DFT results

monoclinic RbNaPdAs (P2_1/m, no. 11) was studied in r²SCAN+rVV10, where its net moment equals 0.0 μB per atom.
YbPo (Fm-3m) was studied in HSE06+SOC, where its undoped Seebeck coefficient with scattering by density of states (300 K) equals 280 μV/K, its undoped Seebeck coefficient with scattering by density of states (600 K) equals 121 μV/K and its undoped Seebeck coefficient with scattering by density of states (900 K) equals 44 μV/K.
Within r²SCAN+SOC, fibrous red elemental phosphorus is found to have a undoped Seebeck coefficient (900 K) of 15 μV/K.
glassy S-Se-Sb (33 at.% Se and 29 at.% Sb, balance S) was studied in r²SCAN+rVV10, where its mean Born charge (S) equals -1.35 e, its mean Born charge (Sb) equals 2.85 e and its mean Born charge (Se) equals -0.94 e.
Within r²SCAN with HSE06 band edges, Cl on O's site in MgCd3O4 (Pmmm) (site 2s at 0.5 0 0.22, in the growth that favours it most) (remark: further charges may be stable) is found to have a formation energy with Fermi level at valence band top (charge +1) of -0.34 eV and a formation energy with Fermi level at valence band top (charge 0) of 0.94 eV.
monoclinic CuMnGaSe3 (Cm, no. 8) was studied in r2SCAN meta-GGA, where its rms displacement at 298 K (Ga, a) equals 0.107 Å, its rms displacement at 298 K (Ga, b) equals 0.107 Å, its rms displacement at 298 K (Ga, c) equals 0.111 Å, its rms displacement at 298 K (Se, a) equals 0.105 Å, its rms displacement at 298 K (Se, b) equals 0.109 Å and its rms displacement at 298 K (Se, c) equals 0.108 Å.
The point defect Al_i in zinc-blende aluminium arsenide (F-43m, no. 216) (under the most favorable growth conditions for the defect) was studied in r²SCAN with HSE06 band edges, where its formation energy with Fermi level at valence band top (charge +3) equals 0.18 eV, its formation energy with Fermi level at valence band top (charge +2) equals 1.06 eV and its formation energy with Fermi level at valence band top (charge +1) equals 1.90 eV.
orthorhombic Ba4RhIr2O10 (Cmc2_1, no. 36) was studied in r2SCAN meta-GGA, where its net spin moment (with spin-orbit coupling) equals 0.22 μB per formula unit.
orthorhombic MgAu2 (Cmcm, no. 63) was studied in r2SCAN meta-GGA, where its field gradient Vzz (Au) equals -10.4 ×10²¹ V/m² and its field gradient's asymmetry (Au) equals 0.07.
monoclinic Cr2Rh6Ir (C2/m, no. 12) was studied in r²SCAN+SOC, where its orbital moments (spins along [1 0 0.52], Cr) equals 0.030 μB, its orbital moments (spins along [1 0 0.52], Ir) equals 0.118 μB, its orbital moments (spins along b, Cr) equals 0.016 μB and its orbital moments (spins along b, Ir) equals 0.072 μB.
The point defect Mn_Mg in rhombohedral magnesium orthotellurate (R-3, no. 148) (under the most favorable growth conditions for the defect) was studied in r²SCAN with HSE06 band edges, where its formation energy with Fermi level at valence band top (charge 0) equals 0.75 eV.
monoclinic K3CeCu2Cl9 (C2/m, no. 12) was studied in r²SCAN+rVV10, where its band centre from the Fermi level (filled shells, Ce 4f) equals -0.61 eV.
Within HSE06 hybrid DFT, tetragonal Fe2PaWO8 (I-4m2, no. 119) is found to have a theoretical band gap of 1.3 eV.
monoclinic MnTaS4 (C2/m, no. 12) was studied in r²SCAN+SOC, where its magnetic anisotropy constant equals 0.048 MJ/m³, its magnetic anisotropy energy equals 0.035 meV per magnetic atom, its magnetic anisotropy field equals 0.32 T, its magnetic hardness parameter equals 0.64 and its bound on the energy product equals 29 kJ/m³.
Within r²SCAN+SOC, tetragonal ZrMnRh4Zn2 (P4/mmm, no. 123) is found to have an orbital moments (spins along b, Mn) of 0.024 μB and an orbital moments (spins along a, Mn) of 0.025 μB.
tetragonal MgCoFeO4 (P4_122, no. 91) was studied in r²SCAN+U, where its quadrupole coupling size (Co) equals 4.14 MHz, its highest NQR line (Co) equals 0.840 MHz, its field gradient Vzz (Fe) equals -2.72 ×10²¹ V/m² and its field gradient's asymmetry (Fe) equals 0.37.
Within r²SCAN+SOC, rhombohedral manganese(IV) oxide (R-3m, no. 166) is found to have an orbital moments (spins along c, Mn) of -0.014 μB and an orbital moments (spins along a, Mn) of -0.011 μB.
Within r²SCAN+SOC, orthorhombic molybdenum iron boride (Immm, no. 71) is found to have an orbital moments (spins along [0 −0.88 1], Fe) of 0.050 μB.
Within r²SCAN+SOC, cubic Cs2PbMnF6 (Fm-3m, no. 225) is found to have a magnetic anisotropy constant of -0.030 MJ/m³ and a magnetic anisotropy energy of -0.036 meV per magnetic atom.
Within r²SCAN+SOC, tetragonal Ca2FeRuB2 (P-4m2, no. 115) is found to have an orbital moments (spins along c, Fe) of 0.041 μB and an orbital moments (spins along c, Ru) of 0.013 μB.
rhombohedral Li3Cr3TiO8 (R-3m, no. 166) was studied in r²SCAN+SOC, where its orbital moments (spins along [−0.07 −0.15 1], Cr) equals -0.024 μB.
The point defect Li_i in mazorite (tribarium phosphate) was studied in r²SCAN with HSE06 band edges (remark: further charges may be stable), where its transition level above valence band (+1/0) equals 6.24 eV and its transition level below conduction band (+1/0) equals 0.76 eV.
The point defect Gd_Cd in rhombohedral cadmium carbodiimide (R-3m, no. 166) (host decomposition products as atomic reservoirs) was studied in r²SCAN with HSE06 band edges, where its formation energy with Fermi level in mid gap equals 0.49 eV.
tetragonal Co3Pt5 (P4/mmm, no. 123) was studied in r²SCAN+SOC, where its magnetic anisotropy constant equals -0.50 MJ/m³ and its magnetic anisotropy energy equals -0.11 meV per magnetic atom.
tetragonal BaCdSbF (P4/nmm, no. 129) was studied in HSE06+SOC, where its undoped conductivity over relaxation time (300 K) equals 6.8e-06 ×10¹⁸ per Ω m s.
NaCoCl4 (P-1) was studied in r²SCAN+U shifted to the HSE06 gap, where its refractive index at 589 nm (at 20° from b) equals 2.04, its refractive index at 589 nm (at 41° from a) equals 2.17 and its refractive index at 589 nm (at 29° from c) equals 2.38.
Within r²SCAN+SOC, monoclinic Cu2MnGeTe2S2 (C2, no. 5) is found to have an orbital moments (spins along [0.56 −0.05 1], Mn) of 0.021 μB and an orbital moments (spins along [−0.02 1 0.16], Mn) of 0.011 μB.
Within r²SCAN+rVV10, the YOF(0001)/SiO2(101) [I-42d] interface is found to have a work of separation of 0.41 J/m² and an interface dipole of -1.38 eV.
Electron transport in orthorhombic LaGaOS2 (Pbcm, no. 57) was studied in r²SCAN+SOC, where its Seebeck coefficient at 300 K (doping 1e+21 per cm³) equals -26 μV/K.
monoclinic Sc2Au6In (C2/m, no. 12) was studied in r2SCAN meta-GGA, where its field gradient's asymmetry (In) equals 0.19.
C14 TaCo2 (P6_3/mmc, no. 194) was studied in r2SCAN meta-GGA, where its spin wave stiffness equals 365 meV Å² and its exchange stiffness equals 12 pJ/m.
Holes in BiCuO2 (C2/m) was studied in HSE06+SOC, where its highest power factor over relaxation time (300 K) equals 20 ×10¹⁰ W/(m K² s), its highest power factor over relaxation time (600 K) equals 29 ×10¹⁰ W/(m K² s) and its highest power factor over relaxation time (900 K) equals 38 ×10¹⁰ W/(m K² s).